First-principles data

crystal	case	functional	remark	Bader charge of Ta (ground state) [e]	Bader charge of Ta (with the core hole, counting its charge) [e]
bare Ta(110)	surface Ta atom (bonded to 10 Ta, and to F and 3 C of the adsorbate; 0.1 Å above the adsorbate-free surface's top heavy atom) beside reacted hexafluorobutadiene (split into 4 × F (on Ta) and C4F2 (on Ta)), coverage 0.81 per nm²	r2SCAN on r2SCAN+rVV10 geometries	other products may be lower	0.81	0.12